Within r2SCAN meta-GGA, G-phase Ni16Sc6Si7(1 1 1) is found to have a surface energy of 2.06 J/m².
Na5AsS4Br2(1 1 0) (Amm2) was studied in r2SCAN+rVV10, where its surface energy equals 0.35 J/m².
W2Ta(0 1 0) (Fmmm) was studied in r2SCAN+rVV10, where its surface energy equals 3.56 J/m².
Within r2SCAN meta-GGA, AuHf(2 1 2) (P4/mmm) is found to have a surface energy of 1.64 J/m².
Within r2SCAN+rVV10, ZnLaPO(1 1 4) (P4/nmm) is found to have a surface energy of 1.11 J/m².
The (10-11) surface of Mg2ZnP2 (P3m1) was studied in r2SCAN+rVV10, where its surface energy equals 0.73 J/m².
Within r2SCAN meta-GGA, BeZnSe2(1 0 2) (I-42d) is found to have a surface energy of 0.48 J/m².
Within r2SCAN+rVV10, AlAsO3(0001) (R-3) is found to have a surface energy of 0.13 J/m².
InHf(02-21) (R-3m) was studied in r2SCAN meta-GGA, where its surface energy equals 1.20 J/m².
Within r2SCAN meta-GGA, the (331) surface of Y2Pt2O7 (Fd-3m) (remark: may be polar) is found to have a surface energy of 1.94 J/m².
Within r2SCAN+rVV10, the (100) surface of ZrAuIn (F-43m) is found to have a surface energy of 1.97 J/m².
Ba5TlI4(3 2 1) (I4/m) was studied in r2SCAN meta-GGA, where its surface energy equals 0.32 J/m².
Ta3K2Cl9(1 1 0) (C2/m) was studied in r2SCAN meta-GGA, where its surface energy equals 0.18 J/m².
AlZnTa(0 0 1) (Cmcm) was studied in r2SCAN meta-GGA, where its surface energy equals 2.09 J/m².
SnZn2GeN4(1 0 0) (Pc) was studied in r2SCAN meta-GGA, where its surface energy equals 1.73 J/m².
BiSc2Te(2 3 0) (Pbcm) was studied in r2SCAN meta-GGA, where its surface energy equals 0.82 J/m².
Within r2SCAN+rVV10, the (311) surface of Zr4Pt2N (Fd-3m) is found to have a surface energy of 2.41 J/m².
The (001) surface of TiGaAl2 (I4/mmm) was studied in r2SCAN meta-GGA, where its surface energy equals 1.76 J/m².
Ga2CaO4(0 1 1) (P21) was studied in r2SCAN+rVV10, where its surface energy equals 1.25 J/m².
Within r2SCAN meta-GGA, HfScN(10-11) (P3m1) is found to have a surface energy of 1.53 J/m².
Within r2SCAN meta-GGA, AgPtCa2(2 0 -1) (P21/m) is found to have a surface energy of 0.68 J/m².
In2IrLa(1 1 2) (Pbcm) was studied in r2SCAN meta-GGA, where its surface energy equals 0.90 J/m².
AlInZnO4(0 1 0) (Cmcm) was studied in r2SCAN meta-GGA, where its surface energy equals 1.30 J/m².
Within r2SCAN+rVV10, SnZnSbAs(0 2 1) (Cc) is found to have a surface energy of 0.66 J/m².
Within r2SCAN meta-GGA, Ti8ON3(0 1 0) (Cmmm) is found to have a surface energy of 2.38 J/m².
The (001) surface of V12CrSi3 (Pmmm) was studied in r2SCAN meta-GGA, where its surface energy equals 2.59 J/m².
Within r2SCAN meta-GGA, the (111) surface of ScGa (Cmcm) is found to have a surface energy of 1.25 J/m².
Y2Si3(1 0 3) (Imm2) was studied in r2SCAN meta-GGA, where its surface energy equals 0.87 J/m².
Within r2SCAN meta-GGA, Zn2GeS4(0 0 1) (I-4) is found to have a surface energy of 0.61 J/m².
CuLaTeS(1 0 2) (P21/c) was studied in r2SCAN meta-GGA, where its surface energy equals 0.53 J/m².
CuY2Ge3(1 0 2) (Fmmm) was studied in r2SCAN+rVV10, where its surface energy equals 1.16 J/m².
LiSbO3(0 1 1) (Pnna) was studied in r2SCAN meta-GGA, where its surface energy equals 1.13 J/m².